Simulation summary

formula & space group & system & functional & remark & result \\
\hline
2H-NbS2 & P63/mmc & niobium-site scandium, with 25% scandium & GFN1-xTB (tight binding) & doubtful: it relaxed to a cell whose proportions differ from the given one's by over 8% & density of states within about 0.4 eV of the Fermi level 1.147 states/eV per atom \\
Ca2RhPt3Si4 & P-4m2 & - & HSEsol & - & density of states within about 0.4 eV of the Fermi level 0.291 states/eV per atom \\
Ba2Pt6GaGe & R-3m & neutral germanium-on-platinum antisite defect, 30-atom simulation cell & DFT-PBEsol & - & density of states within about 0.4 eV of the Fermi level 0.397 states/eV per atom \\
V2PtSi2 & P4/mbm & vanadium-site hafnium, 1 in every 12 substituted & vdW-DF-cx & - & density of states within about 0.4 eV of the Fermi level 0.737 states/eV per atom \\
Y6NiSb2 & P-62m & neutral Y interstitial, 27-atom cell & HISS & - & density of states within about 0.4 eV of the Fermi level 0.504 states/eV per atom; spin polarisation near the Fermi level 7.08 %; largest spin moment on one atom 0.365 μB \\
Hf2ZrTiTe8 & C2/m & - & DFT (LDA) & - & density of states within about 0.4 eV of the Fermi level 0.393 states/eV per atom \\
Mg5Sn2 & Ibam & - & hybrid DFT (HSE06) & - & density of states within about 0.4 eV of the Fermi level 0.340 states/eV per atom \\
Au8Ag3 & C2/m & - & DFT (r2SCAN) & - & density of states within about 0.4 eV of the Fermi level 0.264 states/eV per atom \\
Ca2SiTe4 & Cmmm & - & hybrid DFT (HSE06) & - & density of states within about 0.4 eV of the Fermi level 0.119 states/eV per atom \\
Mo2AlC & R3m & molybdenum-site manganese (site 2 of 2), 1 in every 14 substituted & r2SCAN+rVV10 & - & density of states within about 0.4 eV of the Fermi level 0.524 states/eV per atom; spin polarisation near the Fermi level -1.50 %; net spin moment of the cell 3.554 μB; largest spin moment on one atom 3.054 μB \\
V2CS2 & R-3m & sulfur-site selenium, 1 in every 14 substituted & optB88-vdW & - & density of states within about 0.4 eV of the Fermi level 0.383 states/eV per atom \\
L12 MnNi3 & Pm-3m & In substituting for Mn, 1 in 8 & DFT (r2SCAN) & - & density of states within about 0.4 eV of the Fermi level 0.629 states/eV per atom; spin polarisation near the Fermi level -31.51 %; net spin moment of the cell 39.46 μB; largest spin moment on one atom 3.642 μB \\